According to PBE, Zn₄ZrSb₂As₂ (space group P4/mmm) (-3% biaxial strain parallel to (001)) has an average DOS within approximately ±0.2 eV of the Fermi level of 0.364 states/eV per atom and an average in-plane stress (tensile positive) of -3.634 GPa. According to PBE, tetragonal BaFe₂As₂ (remark: doubtful) has an average DOS within approximately ±0.2 eV of the Fermi level of 0.674 states/eV per atom. At the PBEsol level, LaCd₃ (space group Fm3̄m) (at a pressure of 3 GPa) shows an average DOS within approximately ±0.2 eV of the Fermi level of 0.403 states/eV per atom and a Fermi velocity averaged over the Fermi surface of 7.416 10⁵ m/s. According to AM05, Ba2TiNbO6 (space group P4/mmm) (on the lattice of Ba2HfNbO6) has an average DOS within approximately ±0.2 eV of the Fermi level of 0.222 states/eV per atom. According to PW91, zinc-blende HfN (+2.4% biaxial strain parallel to (001)) has an average DOS within approximately ±0.2 eV of the Fermi level of 0.339 states/eV per atom, a Fermi velocity averaged over the Fermi surface of 7.188 10⁵ m/s, a strain energy per atom of 15.42 meV atom⁻¹ and an average in-plane stress (tensile positive) of 6.832 GPa. According to r2SCAN, WC (space group P63mc) (-1% biaxial strain in the (0001) plane) has an average DOS within approximately ±0.2 eV of the Fermi level of 0.397 states/eV per atom, a strain energy per atom of 1.768 meV atom⁻¹ and an average in-plane stress (tensile positive) of -2.266 GPa. At the vdW-DF level, TiNbRu₄Al₂ (space group P4/mmm) shows an average DOS within approximately ±0.2 eV of the Fermi level of 0.655 states/eV per atom. At the rev-vdW-DF2 level, ordered Ge₀.₁₂₅Si₀.₈₇₅ (space group R3) (remark: doubtful) shows an average DOS within approximately ±0.2 eV of the Fermi level of 0.105 states/eV per atom.